DFT results

1. RbCoRhSe3 (No. 11): r²SCAN shifted to the HSE06 gap n(0) 2.87, ion-clamped dielectric constant 8.26, n at 589 nm 3.46, birefringence in the long-wavelength limit 0.625, birefringence at a wavelength of 589 nm 1.113, direct absorption onset at α = 1 μm⁻¹ 1.96 eV
2. ZnCN2 (I-42d): r²SCAN shifted to the HSE06 gap n(0) 1.87, ion-clamped dielectric constant 3.50, n at 589 nm 1.91, birefringence in the long-wavelength limit 0.468, birefringence at a wavelength of 589 nm 0.504, Abbe coefficient 34
3. C11H21N2O5P (P21): r²SCAN+rVV10 shifted to the HSE06 gap n(0) 1.61, ion-clamped dielectric constant 2.59, n at 589 nm 1.63, birefringence in the long-wavelength limit 0.079, birefringence at a wavelength of 589 nm 0.088, Abbe coefficient 47
4. TlBaVF6 (No. 156): r²SCAN+U shifted to the HSE06 gap n(0) 1.68, ion-clamped dielectric constant 2.81, n at 589 nm 1.69, birefringence in the long-wavelength limit 0.028, birefringence at a wavelength of 589 nm 0.029, Abbe coefficient 56
5. TiSb3(PO4)6 (No. 146): r²SCAN+U shifted to the HSE06 gap n(0) 1.81, ion-clamped dielectric constant 3.26, n at 589 nm 1.75, birefringence in the long-wavelength limit 0.047, birefringence at a wavelength of 589 nm 0.075, direct absorption onset at α = 1 μm⁻¹ 1.38 eV
6. Sr2LaPaS6 (No. 146): r²SCAN+rVV10 shifted to the HSE06 gap n(0) 2.28, ion-clamped dielectric constant 5.19, n at 589 nm 2.41, birefringence in the long-wavelength limit 0.013, birefringence at a wavelength of 589 nm 0.011, Abbe coefficient 12
7. Cs2HgMnCl6 (No. 225): r²SCAN+U+rVV10 shifted to the HSE06 gap n(0) 1.91, ion-clamped dielectric constant 3.64, n at 589 nm 1.99, direct absorption onset at α = 1 μm⁻¹ 2.95 eV, theoretical absorption onset energy minus bandgap 1.25 eV, direct absorption onset at α = 10 μm⁻¹ 3.41 eV
8. C9H16O4 (No. 2): r²SCAN+rVV10 shifted to the HSE06 gap n(0) 1.59, ion-clamped dielectric constant 2.52, n at 589 nm 1.60, birefringence in the long-wavelength limit 0.089, birefringence at a wavelength of 589 nm 0.093, Abbe coefficient 66
9. Na2In2SeS3 (C2): r²SCAN+rVV10 shifted to the HSE06 gap n(0) 2.14, ion-clamped dielectric constant 4.59, n at 589 nm 2.26, birefringence in the long-wavelength limit 0.082, birefringence at a wavelength of 589 nm 0.078, Abbe coefficient 12
10. CdCl2-type cobalt(II) chloride: r²SCAN+U+rVV10 shifted to the HSE06 gap n(0) 1.88, ion-clamped dielectric constant 3.54, n at 589 nm 1.92, birefringence in the long-wavelength limit 0.065, birefringence at a wavelength of 589 nm 0.071, Abbe coefficient 35; vs experimental value: refractive index = 1.51 (at 630 nm)
11. NaTl2UCl6 (No. 12): r²SCAN+U shifted to the HSE06 gap n(0) 1.85, ion-clamped dielectric constant 3.42, n at 589 nm 1.91, birefringence in the long-wavelength limit 0.025, birefringence at a wavelength of 589 nm 0.031, direct absorption onset at α = 1 μm⁻¹ 2.65 eV
12. CsAc(HF2)2F2 (No. 15): r²SCAN shifted to the HSE06 gap n(0) 1.50, ion-clamped dielectric constant 2.26, n at 589 nm 1.51, birefringence in the long-wavelength limit 0.040, birefringence at a wavelength of 589 nm 0.041, Abbe coefficient 99
13. IrP3O9 (No. 9): r²SCAN shifted to the HSE06 gap n(0) 1.72, ion-clamped dielectric constant 2.95, n at 589 nm 1.74, birefringence in the long-wavelength limit 0.040, birefringence at a wavelength of 589 nm 0.045, Abbe coefficient 48
14. Na3MnCr3O8 (No. 166): r²SCAN+U shifted to the HSE06 gap n(0) 2.03, ion-clamped dielectric constant 4.12, n at 589 nm 2.10, birefringence in the long-wavelength limit 0.231, birefringence at a wavelength of 589 nm 0.270, Abbe coefficient 18
15. C10H5FN2 (No. 2): r²SCAN+rVV10 shifted to the HSE06 gap n(0) 1.91, ion-clamped dielectric constant 3.64, n at 589 nm 2.05, birefringence in the long-wavelength limit 0.759, birefringence at a wavelength of 589 nm 1.011, direct absorption onset at α = 1 μm⁻¹ 3.16 eV
16. TlIF6 (No. 166): r²SCAN shifted to the HSE06 gap n(0) 1.77, ion-clamped dielectric constant 3.15, n at 589 nm 1.82, birefringence in the long-wavelength limit 0.006, birefringence at a wavelength of 589 nm 0.014, Abbe coefficient 22
17. Li2BaHfS4 (No. 121): r²SCAN shifted to the HSE06 gap n(0) 2.15, ion-clamped dielectric constant 4.63, n at 589 nm 2.24, birefringence in the long-wavelength limit 0.015, birefringence at a wavelength of 589 nm 0.018, Abbe coefficient 18
18. Rb2AuI (No. 166): r²SCAN+rVV10 shifted to the HSE06 gap n(0) 1.90, ion-clamped dielectric constant 3.61, n at 589 nm 2.00, birefringence in the long-wavelength limit 0.005, birefringence at a wavelength of 589 nm 0.016, Abbe coefficient 11
19. Ba2CeThN4 (P2/m): r²SCAN shifted to the HSE06 gap n(0) 2.82, ion-clamped dielectric constant 7.93, n at 589 nm 2.98, birefringence in the long-wavelength limit 0.095, birefringence at a wavelength of 589 nm 0.241, direct absorption onset at α = 1 μm⁻¹ 1.29 eV
20. BaNb2Xe5F22 (No. 69): r²SCAN shifted to the HSE06 gap n(0) 1.60, ion-clamped dielectric constant 2.57, n at 589 nm 1.62, birefringence in the long-wavelength limit 0.199, birefringence at a wavelength of 589 nm 0.215, Abbe coefficient 39
21. KVBrCl4 (No. 12): r²SCAN+U+rVV10 shifted to the HSE06 gap n(0) 1.91, ion-clamped dielectric constant 3.66, n at 589 nm 2.03, birefringence in the long-wavelength limit 0.151, birefringence at a wavelength of 589 nm 0.196, direct absorption onset at α = 1 μm⁻¹ 2.51 eV
22. Rb3As5O9 (No. 157): r²SCAN shifted to the HSE06 gap n(0) 1.74, ion-clamped dielectric constant 3.01, n at 589 nm 1.77, birefringence in the long-wavelength limit 0.034, birefringence at a wavelength of 589 nm 0.045, Abbe coefficient 28
23. ZrPN3 (No. 15): r²SCAN shifted to the HSE06 gap n(0) 2.46, ion-clamped dielectric constant 6.06, n at 589 nm 2.56, birefringence in the long-wavelength limit 0.172, birefringence at a wavelength of 589 nm 0.199, Abbe coefficient 20
24. C13H16N2O6S (No. 1): r²SCAN+rVV10 shifted to the HSE06 gap n(0) 1.71, ion-clamped dielectric constant 2.91, n at 589 nm 1.74, birefringence in the long-wavelength limit 0.213, birefringence at a wavelength of 589 nm 0.244, Abbe coefficient 26
25. K2BaBe2H8 (R-3m): r²SCAN shifted to the HSE06 gap n(0) 1.74, ion-clamped dielectric constant 3.01, n at 589 nm 1.77, birefringence in the long-wavelength limit 0.010, birefringence at a wavelength of 589 nm 0.013, Abbe coefficient 27
26. RbTl2MnBr6 (No. 1): r²SCAN+U+rVV10 shifted to the HSE06 gap n(0) 2.31, ion-clamped dielectric constant 5.31, n at 589 nm 2.02, birefringence in the long-wavelength limit 0.348, birefringence at a wavelength of 589 nm 0.361, direct absorption onset at α = 1 μm⁻¹ 0.91 eV
27. CuZn2WO6 (No. 14): r²SCAN shifted to the HSE06 gap n(0) 2.29, ion-clamped dielectric constant 5.23, n at 589 nm 2.39, birefringence in the long-wavelength limit 0.177, birefringence at a wavelength of 589 nm 0.228, Abbe coefficient 15
28. C20H12Cl2N2 (No. 2): r²SCAN+rVV10 shifted to the HSE06 gap n(0) 1.93, ion-clamped dielectric constant 3.71, n at 589 nm 2.03, birefringence in the long-wavelength limit 0.544, birefringence at a wavelength of 589 nm 0.693, Abbe coefficient 10
29. AcCrRuO6 (No. 5): r²SCAN+U shifted to the HSE06 gap n(0) 2.38, ion-clamped dielectric constant 5.68, n at 589 nm 2.73, birefringence in the long-wavelength limit 0.238, birefringence at a wavelength of 589 nm 0.426, direct absorption onset at α = 1 μm⁻¹ 2.31 eV
30. Ba3NbF10 (No. 63): r²SCAN shifted to the HSE06 gap n(0) 1.58, ion-clamped dielectric constant 2.48, n at 589 nm 1.59, birefringence in the long-wavelength limit 0.013, birefringence at a wavelength of 589 nm 0.014, Abbe coefficient 78
31. SrCaCdBiAs (No. 36): r²SCAN+rVV10 shifted to the HSE06 gap n(0) 3.31, ion-clamped dielectric constant 11.0, n at 589 nm 4.00, birefringence in the long-wavelength limit 0.133, birefringence at a wavelength of 589 nm 0.516, direct absorption onset at α = 1 μm⁻¹ 1.14 eV
32. GaGeMoO6 (No. 102): r²SCAN+U shifted to the HSE06 gap n(0) 2.33, ion-clamped dielectric constant 5.44, n at 589 nm 2.48, birefringence in the long-wavelength limit 0.138, birefringence at a wavelength of 589 nm 0.163, direct absorption onset at α = 1 μm⁻¹ 3.15 eV